compound, space group, system, method, remark, result
trigonal Na3Cl2I, "P-3m1, No. 164", +1.6% biaxial strain parallel to (0001), HSE06@PBE, -, computed direct band gap 3.939 eV
TaNb3C4, R-3m, -, MACE-MPA-0 (machine-learned potential), -, polycrystalline shear modulus in the Voigt-Reuss-Hill approximation 187.1 GPa; Hill-averaged Young's modulus 475.5 GPa; elastic stiffness c11 583.7 GPa; elastic stiffness c12 208.7 GPa; elastic stiffness c13 244.9 GPa; elastic stiffness c33 547.1 GPa
orthorhombic CdHgPCl, "Pmm2, No. 25", -2.4% biaxial strain parallel to (010), r2SCAN+rVV10, -, computed Eg 1.0 eV
rhombohedral TiSi3O8, "R3m, No. 160", "-4.5% uniaxial deformation along [1-100], cell otherwise fixed", GGA-PBEsol, doubtful, harmonic mean of the directional hole effective masses 1.855 m_e
BaSnSO6, F-43m, -, GGA-PBE, -, heat of formation -1.2 eV per atom
CsRbSnF6, P3m1, -1% biaxial strain in the (10-10) plane, PET-MAD-S 1.6 (machine-learned potential), -, E_strain 0.620 meV per atom; half-trace of the in-plane stress tensor (compression negative) -0.523 GPa
SrMgCuAs2, P3m1, -, GGA-PBE, without LO-TO splitting, top zone-centre optical mode 309 cm-1
rhombohedral Li2PBiO6, "R3, No. 146", -, AM05, -, computed direct band gap 1.154 eV
rhombohedral FeNiC2O6, "R-3, No. 148", -, GGA-PBE, not the ground state, D_calc 4.071 g/cm^3; mean nearest-neighbour (NN) spacing 1.464 angstrom; a-axis length 4.681 angstrom; unit cell dimension c 15.12 angstrom; average Fe-site bond length (6 nearest neighbors) 2.141 angstrom
trigonal CoNiCuAl3, "P3m1, No. 156", -, MACE-MPA-0 (machine-learned potential), -, B0 164 GPa
hexagonal NaTlO, "P63mc, No. 186", "biaxially strained by +1% in the (0001) plane, cell otherwise fixed", GGA-PBEsol, -, harmonic mean of the directional hole effective masses 1.603 m_e; E_strain 0.849 meV per atom; half-trace of the in-plane stress tensor (compression negative) 0.886 GPa
monoclinic Ti4Nb2C3N3, "Pm, No. 6", +0.8% biaxial strain parallel to (001), r²SCAN, -, density of electronic states g(E) within roughly 0.4 eV on either side of the Fermi level 0.319 states/eV per atom; E_strain 2.153 meV per atom; half-trace of the in-plane stress tensor (compression negative) 4.366 GPa
rhombohedral Pb2CGe, "R3m, No. 160", -, optB86b-vdW, -, density of electronic states g(E) within roughly 0.2 eV on either side of the Fermi level 0.284 states/eV per atom; average vF 5.534 10⁵ m/s
tetragonal VHfCN, "P4/mmm, No. 123", same cell size and shape as TiHfCN, GGA-PBE, -, density of electronic states g(E) within roughly 0.2 eV on either side of the Fermi level 0.707 states/eV per atom; average vF 3.892 10⁵ m/s; spin polarization near EF 19.13 %
Sc2CuS4, I4/mmm, -, GGA-PBEsol, -, heat of formation -1.0 eV per atom
BaTiO3, Amm2, -2.4% biaxial strain in the (001) plane, GGA-PBEsol, -, d_max from O to its first coordination shell 1.942 angstrom; lattice strain perpendicular to the (001) planes 1.425 %
ZrSn3S8, -, "sheet, +2.4% biaxial strain in its plane", LDA, -, electron effective mass m* 0.41 m_e
tetragonal Li2PbSn, "P4/mmm, No. 123", uniaxial [110] strain of -3%, vdW-DF-cx, -, atomic volume 21 Å^3/atom
NbWTe3S, -, two-dimensional (2D) nanosheet, SCAN, -, computed Eg 0.0 eV
monoclinic TeMoN3F3, "Cm, No. 8", -, GGA-PBEsol, doubtful, atomic volume 21 Å^3/atom
trigonal Na3BrI2, "P-3m1, No. 164", -, GGA-PBE, -, lowest optical-branch frequency at the BZ center (negative for an imaginary mode) 43.13 cm-1; one-third of the trace of the high-frequency dielectric tensor 3.194
orthorhombic BaPbTi2O6, "Pmm2, No. 25", +3% biaxial strain parallel to (100), AM05, doubtful: it relaxed to a cell whose proportions differ from the given one's by over 8%, electron effective mass m* 0.78 m_e
In4Sb3P, P-43m, -1.5% uniaxial strain along [110], MACE-MPA-0+D3(BJ) (machine-learned potential), -, "E_strain 1.132 meV per atom; σ (uniaxial, tension positive) -0.750 GPa"
monoclinic Ti3IrSi4, "Pm, No. 6", -, r²SCAN, -, a-axis length 4.915 angstrom; lattice constant b 3.759 angstrom; unit cell dimension c 6.223 angstrom; D_calc 6.475 g/cm^3; mean nearest-neighbour (NN) spacing 2.476 angstrom; lattice angle β of the conventional cell 91.66 deg
VO2Br, P4/mmm, on the lattice of TaO2Br, GGA-PBEsol, -, density of electronic states g(E) within roughly 0.2 eV on either side of the Fermi level 0.354 states/eV per atom; average vF 2.560 10⁵ m/s; largest on-site spin moment 0.000 μB
CuFeCl4, Cmmm, -, HSE, -, largest on-site spin moment 3.668 μB
orthorhombic RbC8, "Fddd, No. 70", uniaxial [010] strain of -0.75%, GGA-PBE, doubtful, density of electronic states g(E) within roughly 0.4 eV on either side of the Fermi level 0.190 states/eV per atom
BiSbTe3, -, "two-dimensional (2D) nanosheet, under an in-plane biaxial strain of +0.75%", GGA-PBEsol, -, mean nearest-neighbour (NN) spacing 3.029 angstrom; thickness d from the bottommost to the topmost atom 7.410 angstrom; minimum first-shell coordination distance d_min of Bi 3.049 angstrom; d_max from Bi to its first coordination shell 3.212 angstrom
hexagonal Sc2Nb2Al3, "P6/mmm, No. 191", -, GGA-PBE, doubtful: it includes the strain energy of another functional's geometry, heat of formation -0.4 eV per atom
hexagonal ordered Cr2Ga0.5Al0.5C, "P-6m2, No. 187", -, RPBE, doubtful: it includes the strain energy of another functional's geometry, heat of formation -0.1 eV per atom
anatase HfO2, I41/amd, -, SevenNet-0 (machine-learned potential), -, lowest optical-branch frequency at the BZ center (negative for an imaginary mode) 104.8 cm-1
ZrSSe, -, two-dimensional (2D) nanosheet, rSCAN, doubtful, electron affinity χ 5.1 eV